formula & symmetry & functional & net magnetic moment [μB per atom] \\
\hline
rhombohedral AlO6Sc3 & R-3, no. 148 & PBE & 0.00 \\
cubic FeLi2Si & F-43m, no. 216 & r²SCAN & 0.00 \\
orthorhombic Ag2BiSe4Y & Imma, no. 74 & r2SCAN+rVV10 & 0.00 \\
orthorhombic Br7K5Rb2 & Immm, no. 71 & r²SCAN & 0.00 \\